compound; case; theory; remark; result
beta-silicon nitride; point defect Y_Si, charge -2, spin 1/2, about Cs symmetry, nucleus: Si with 4 N at 1.72 to 1.73 Å, 7.39 Å from the atom with the most spin; DD-PBE0 on HSE06 geometries; "this charge is never the stable one; the isotropic part lacks core polarization"; "isotropic HFCC of ²⁹Si -10.0 MHz; anisotropic ²⁹Si hyperfine constant b (A∥ = a + 2b) -0.55 MHz"
tetragonal (P42/nmc) ZrO2 with Mg on 3.12% of the cation sites and compensating vacancies on 1.56% of the O sites; clamped to the polar phase's (111) plane at -2% biaxial strain, in its own lowest orientation, one quasi-random Zr31MgO63 cell; LDA; not checked against measurements; mean optical dielectric constant 5.51
anatase (titanium dioxide); point defect Cu_Ti, charge 0, spin 3/2, about C2v symmetry, nucleus: Cu with 6 O at 1.96 to 2.02 Å, part of the defect and with the most spin; HSE06; "not checked against measurements; a lower, rearranged state exists"; "copper-63 quadrupolar coupling constant -12.7 MHz; η_EFG 0.21"
B* on Co/Si-terminated CoSi(100); -; rev-vdW-DF2; -; "d(B_ads–Si_surf), shortest 1.91 Å; d(B_ads–Co_surf), shortest 1.98 Å"
decomposition of chemisorbed or physisorbed CH3OH to surface-bound CH3O and H on Ni/Si-terminated NiSi(111); -; RPBE//rev-vdW-DF2; -; "activation energy from the adsorbed reactant 0.33 eV; ETS relative to the gas-phase reactant 0.08 eV"
gas-phase ion-pair formation e⁻ + IrCp(NCMe) → Ir(NCMe)⁺ + Cp⁻ + e⁻; NCMe: acetonitrile; ωB97M-V//ωB97X-D3(BJ); "not checked against measurements; far from the other functionals"; thermochemical threshold at 0 K 8.36 eV
(100) LiF; reaction Li* + F* + 2 PMe3(g) → Li vacancy + LiF(PMe3)2(g) at a top Li atom (originally bonded to 5 F), 1.18 nm² cell; r2SCAN+rVV10; not checked against measurements; net reaction energy per atom removed 2.75 eV
(101) surface of α-cristobalite SiO2 with 4.9 single Si-OH groups per nm²; "reaction O-H* + MoO2Cl2 → O-MoO2Cl* + HCl at a full inhibitor layer of (dimethylamino)trimethylsilane (bound by SiMe3(NMe2) + H* → SiC3H9* + C2H7N; 2.5 per nm²), 1.63 nm² cell, gas at 10 Pa"; transition-state theory on ωB97M-V//r2SCAN+rVV10; "not checked against measurements; with estimated vibrations"; "log10 of the net rate per site in s⁻¹ at 250 °C, ignoring competing reactions -7.6; log10 of the net rate per site in s⁻¹ at 400 °C, ignoring competing reactions -6.3; log10 of the net rate per site in s⁻¹ at 550 °C, ignoring competing reactions -5.5"